DFT results

crystal & case & theory & remark & core-level N 1s binding-energy shift (relative to N bonded to 2 C and Hf in gaseous Hf(NEtMe)4, after adding the adsorbate-free surface's work function) [eV] \\
\hline
H_fcc/Ru(0001) at θ_H = 1 & N atom (in C12H33HfN4, which has no bond to the surface; bonded to H, 2 C and Hf) of reacted Hf(NEtMe)4 (turned into C12H33HfN4 (with H from the slab, with no bond to the surface)), coverage 0.63 × 10¹⁴ cm⁻² & PBEsol ΔSCF on r2SCAN+rVV10 geometries & not checked against measurements; other products may be lower; the hole is probably overscreened in this small cell & 2.58 \\